DFT results

compound; space group; system; functional; result
ScZn₂; Imma; on the lattice of TmZn2; PBEsol+SOC; D(E) averaged from about 0.4 eV below to about 0.4 eV above E_F 0.754 states/eV per atom
Nb₃VAu₂; P1; -; GGA-PBEsol; "D(E) averaged from about 0.4 eV below to about 0.4 eV above E_F 0.946 states/eV per atom; ω_max(Γ) of the simulation cell 239.1 cm-1; enthalpy of mixing ΔH_mix from the C2/m end members V₂Au and Nb₂Au 23.39 meV atom⁻¹"
ZrSn₃Te₅Se₃; P1; -; DFT-LDA; "D(E) averaged from about 0.4 eV below to about 0.4 eV above E_F 0.531 states/eV per atom; enthalpy of mixing ΔH_mix from the P2/m end members ZrSn₃Se₈ and ZrSn₃Te₈ -0.713 meV atom⁻¹"
V₃Si₅Ge; C2; -; r2SCAN-L; "D(E) averaged from about 0.4 eV below to about 0.4 eV above E_F 0.465 states/eV per atom; enthalpy of mixing ΔH_mix from the P6222 end members VGe₂ and VSi₂ 18.73 meV atom⁻¹"
Cd3Pt2Au; P4/mmm; -; r²SCAN; "D(E) averaged from about 0.4 eV below to about 0.4 eV above E_F 0.264 states/eV per atom; ω_max(Γ) of the simulation cell 170.0 cm-1"
Ta₃NbMo₂C₆; P3m1; -; HSE; D(E) averaged from about 0.4 eV below to about 0.4 eV above E_F 0.322 states/eV per atom
Ca₂Mg₂Ag₃AuZn₂; C2; -; r²SCAN; "D(E) averaged from about 0.4 eV below to about 0.4 eV above E_F 0.433 states/eV per atom; ω_max(Γ) of the simulation cell 242.2 cm-1; enthalpy of mixing ΔH_mix from the I4̄m2 end members CaMgAu₂Zn and CaMgAg₂Zn -1.812 meV atom⁻¹"
InGeSb; P213; -; HSE; D(E) averaged from about 0.4 eV below to about 0.4 eV above E_F 0.524 states/eV per atom